DFT results

We ran r²SCAN on tetragonal AlSbO$_4$ (I4$_1$md) and found that its elastic shear modulus is 131 GPa and its modulus of elasticity is 328 GPa.
We ran r²SCAN+rVV10 on a (110)-oriented surface of cubic La$_2$RhIr (Fm$\bar{3}$m) and found that its E$_{surf}$ is 1.1 J/m^2.
We ran r²SCAN on delafossite CuAlO2 (R-3m) and found that its mass density is 5.14 g/cm3, its E$_{compound}$ − E$_{competing}$ phases is -29 meV/atom and its cohesive energy E$_c$ is 5.58 eV atom⁻¹. Measurements on it find a density of 5.104 g/cm³ (rhombohedral, X-ray).
We ran r²SCAN on monoclinic LiGa$_3$O$_5$ (Cm) and found that its enthalpy of formation is -2.0 eV atom⁻¹.